DFT results

gaseous MoO3, name: molybdenum trioxide by ωB97M-V//ωB97X-D3(BJ) -> molybdenum 4d content of the orbital containing the added electron in the relaxed negative ion 52 %, molybdenum 5s content of the orbital containing the added electron in the relaxed negative ion 24 %, oxygen 2p content of the orbital containing the added electron in the relaxed negative ion 17 %, fraction of the relaxed anion's excess-electron orbital outside the occupied free-atom shells 7 %, rms radius of the added electron's orbital at the anion equilibrium geometry 1.5 angstrom
gaseous MoCp(OMe), name: (cyclopentadienyl)(methoxo)molybdenum by ωB97M-V//ωB97X-D3(BJ) -> molybdenum 4d content of the orbital containing the added electron in the relaxed negative ion 52 %, molybdenum 5s content of the orbital containing the added electron in the relaxed negative ion 39 %, rms radius of the added electron's orbital at the anion equilibrium geometry 2.0 angstrom
gaseous MoCl3(NH2), name: amidotrichloromolybdenum by ωB97M-V//ωB97X-D3(BJ) -> molybdenum 4d content of the orbital containing the added electron in the relaxed negative ion 69 %, chlorine 3p content of the orbital containing the added electron in the relaxed negative ion 28 %, rms radius of the added electron's orbital at the anion equilibrium geometry 1.7 angstrom
gaseous MoCl2(CO)2, name: dicarbonyldichloromolybdenum by ωB97M-V//ωB97X-D3(BJ) -> molybdenum 4d content of the orbital containing the added electron in the relaxed negative ion 47 %, oxygen 2p content of the orbital containing the added electron in the relaxed negative ion 18 %, carbon 2p content of the orbital containing the added electron in the relaxed negative ion 16 %, chlorine 3p content of the orbital containing the added electron in the relaxed negative ion 15 %, fraction of the relaxed anion's excess-electron orbital outside the occupied free-atom shells 4 %, rms radius of the added electron's orbital at the anion equilibrium geometry 1.9 angstrom
gaseous MoO2(OMe), name: methoxodioxomolybdenum by ωB97M-V//ωB97X-D3(BJ) -> molybdenum 4d content of the orbital containing the added electron in the relaxed negative ion 62 %, molybdenum 5s content of the orbital containing the added electron in the relaxed negative ion 26 %, oxygen 2p content of the orbital containing the added electron in the relaxed negative ion 10 %, rms radius of the added electron's orbital at the anion equilibrium geometry 1.6 angstrom
gaseous MoCl4(OtBu), name: (tert-butoxo)tetrachloromolybdenum by ωB97M-V//ωB97X-D3(BJ) -> molybdenum 4d content of the orbital containing the added electron in the relaxed negative ion 65 %, chlorine 3p content of the orbital containing the added electron in the relaxed negative ion 20 %, oxygen 2p content of the orbital containing the added electron in the relaxed negative ion 8 %, fraction of the relaxed anion's excess-electron orbital outside the occupied free-atom shells 4 %, rms radius of the added electron's orbital at the anion equilibrium geometry 1.6 angstrom
gaseous MoCpH2, name: (cyclopentadienyl)dihydridomolybdenum by ωB97M-V//ωB97X-D3(BJ) -> molybdenum 4d content of the orbital containing the added electron in the relaxed negative ion 71 %, carbon 2p content of the orbital containing the added electron in the relaxed negative ion 25 %, rms radius of the added electron's orbital at the anion equilibrium geometry 1.8 angstrom
gaseous MoMeF5, name: pentafluoro(methyl)molybdenum by ωB97M-V//ωB97X-D3(BJ) -> molybdenum 4d content of the orbital containing the added electron in the relaxed negative ion 68 %, fluorine 2p content of the orbital containing the added electron in the relaxed negative ion 23 %, fraction of the relaxed anion's excess-electron orbital outside the occupied free-atom shells 5 %, rms radius of the added electron's orbital at the anion equilibrium geometry 1.3 angstrom